LiPtIn2 in Fm-3m, neutral Pt vacancy, 32-atom cell by DFT (LDA) → mean density of states in a window of roughly ±0.4 eV centred on EF 0.260 states/eV per atom
SrPt2CuGa in I-4m2, No. 119, Ag-on-Cu substitution (AgCu), 1-in-5 replacement by DFT-HSE06 → mean density of states in a window of roughly ±0.4 eV centred on EF 0.325 states/eV per atom
Pt2Pd8MgInGe2 in I4/mmm, No. 139 by DFT (LDA) → mean density of states in a window of roughly ±0.4 eV centred on EF 0.619 states/eV per atom
Y3Pd12Bi in P4/mmm by DFT-r2SCAN → mean density of states in a window of roughly ±0.4 eV centred on EF 0.368 states/eV per atom
VRh in P4/mmm, No. 123, In-on-Rh substitution (In_Rh), 1-in-16 replacement by DFT-PBEsol → mean density of states in a window of roughly ±0.4 eV centred on EF 0.988 states/eV per atom
TaW3S2Se6 in Pmm2, No. 25, neutral vacant Se site (VSe) (site 1 of 3), 24-atom supercell by DFT-HSE06 → mean density of states in a window of roughly ±0.4 eV centred on EF 0.288 states/eV per atom
BaZnAl3 in I4mm, No. 107, Sn-on-Al substitution (SnAl) (5-fold site), 1-in-15 replacement by DFT-HSE06 → mean density of states in a window of roughly ±0.4 eV centred on EF 0.263 states/eV per atom
MgLaSn2 in I-42m, No. 121, Cd-on-Mg substitution (CdMg), 1-in-8 replacement by BLYP → mean density of states in a window of roughly ±0.4 eV centred on EF 0.339 states/eV per atom
Cr2Se3 in P-31c, Pt substituting for Cr (site 2 of 3), 1 in 16 by DFT-PBEsol → mean density of states in a window of roughly ±0.4 eV centred on EF 0.429 states/eV per atom, spin polarisation near the Fermi level 55.48 %, total spin moment ms of the cell 43.65 μB, maximum site-projected spin moment 2.958 μB
Mg2LaCo9 in R-3m, No. 166, Fe-on-Co substitution (FeCo) (6-fold site), 11.1% Fe-doped by DFT-HSE06 → mean density of states in a window of roughly ±0.4 eV centred on EF 0.457 states/eV per atom, spin polarisation near the Fermi level -39.97 %, total spin moment ms of the cell 16.61 μB, maximum site-projected spin moment 3.164 μB
marcasite-type nickel diselenide, Co-on-Ni substitution (CoNi), 1-in-8 replacement by DFT-PBEsol → mean density of states in a window of roughly ±0.4 eV centred on EF 0.638 states/eV per atom
YRu4P2 in P4_2/mnm, No. 136 by DFT-PBEsol → mean density of states in a window of roughly ±0.4 eV centred on EF 0.755 states/eV per atom
Hf4Zr3N8 in C2/m, No. 12, Sc-on-Zr substitution (ScZr) (site 2 of 2), 1-in-6 replacement by DFT-PBEsol → mean density of states in a window of roughly ±0.4 eV centred on EF 0.202 states/eV per atom
Pd3Bi2S2 in C2/m, Ni substituting for Pd (site 2 of 3), 1 in 12 by DFT-PBEsol → mean density of states in a window of roughly ±0.4 eV centred on EF 0.342 states/eV per atom
BaScP2O8 in P-3m1, No. 164, neutral vacant P site (VP), 36-atom supercell by r2SCAN+SOC → mean density of states in a window of roughly ±0.4 eV centred on EF 0.577 states/eV per atom
Pt9AlSn2 in P4/mmm, No. 123 by DFT-r2SCAN → mean density of states in a window of roughly ±0.4 eV centred on EF 0.394 states/eV per atom